S2I2 (Aea2) was studied in DFT-r2SCAN, where its max. k_t² equals 51.7 % and its maximum longitudinal piezoelectric stress coefficient equals 1.63 C/m2.